Task: estimate the HSE06 result for In₅AlP₄Sb₂ (space group P3m1, No. 156) (-1.5% strain applied along the [11̄00] axis).
Answer: theoretical band gap 0.0 eV

Task: estimate the MS0 result for the calcium zinc hafnium oxide CaZnHf₂O₆ (space group Imm2, No. 44).
Answer: cell volume per atom 12 Å³/atom

Q: What does MS0 give for zincblende SiGe (+0.5% strain applied along the [110] axis)?
A: The strain energy per atom is 0.208 meV/atom and the tension-positive uniaxial stress is 0.778 GPa.

Q: What does optB86b-vdW give for intermetallic TaIrNi (space group Imm2, No. 44) (remark: doubtful: it includes the strain energy of another functional's geometry)?
A: The E_f is -0.4 eV per atom.

Task: estimate the r2SCAN result for Pb2SeTe (space group Pmm2).
Answer: a 4.493 Å, cell parameter along the b axis 6.357 Å, c-axis lattice parameter 4.591 Å, crystallographic density D_x 7.863 g cm⁻³, average nearest-neighbor distance 3.065 Å and mean bond length at the Pb site for 6-fold coordination 3.207 Å

Q: What does r2SCAN give for intermetallic RuPb (space group Pm3̄m, No. 221) (remark: without LO-TO splitting)?
A: The highest optical phonon frequency at Γ is 134 cm^-1.

Task: estimate the r2SCAN+D3(BJ) result for 4Hb-tantalum disulfide (space group P6₃/mmc, No. 194) (under biaxial strain of -2.25% in the (112̄0) plane).
Answer: min. optical phonon freq. at Γ (imag. as negative) 23.17 cm^-1

Task: estimate the PBEsol result for gallium arsenide (GaAs) (space group P4₂/mnm, No. 136) (+3.6% (001) biaxial strain, out-of-plane dimension fixed).
Answer: strain energy per atom 26.12 meV/atom and mean in-plane stress σ_∥ (positive = tensile) 4.372 GPa

Q: What does r2SCAN give for Ti3TaNb2Mn3Ru3 (space group Cmm2)?
A: The cell volume per atom is 14 Å³/atom.

Task: estimate the PET-MAD-S 1.6 (machine-learned potential) result for Na3IF2 (space group P-3m1).
Answer: elastic stiffness constant C44 21.93 GPa, Poisson's ratio (Hill) 0.274, longitudinal sound speed in the polycrystalline material 3.886 km s⁻¹, transverse acoustic velocity v_T in polycrystalline form 2.168 km s⁻¹ and Debye temperature from elastic constants 272.0 K

Task: estimate the DD-r2SCANH result for InAl3Sb4 (space group R3m).
Answer: theoretical band gap 1.5 eV

Task: estimate the PET-MAD-S 1.6 (machine-learned potential) result for RuRh3 (space group I4/mmm).
Answer: min. optical phonon freq. at Γ (imag. as negative) 164.2 cm^-1